According to DFT-PBEsol, copper tin antimonide (Cu6SnSb) (Fm-3m, cubic) has a density of states within about 0.2 eV of the Fermi level of 0.267 states/eV per atom.
According to DFT-PBEsol, HfTi3Si2 (P-3m1) has an elastic constant C44 of 82.64 GPa, a Poisson's ratio (Hill average) of 0.269, a longitudinal speed of sound in a polycrystal of 6.168 km/s, a transverse speed of sound in a polycrystal of 3.470 km/s and an elastic Debye temperature of 461.5 K.
At the DFT-PBEsol level, InAlAsSb (Pmmn) shows a lattice constant a of 4.881 Å, a lattice constant b of 5.643 Å, a lattice constant c of 6.511 Å, a density of 6.268 g/cm³ and a mean distance to the nearest neighbour of 2.811 Å.
According to DFT-HSE06, the Ta-Ni-Al compound Ta2NiAl3 (P63/mmc, hexagonal) (at 10 GPa) has a density of states within about 0.4 eV of the Fermi level of 0.275 states/eV per atom.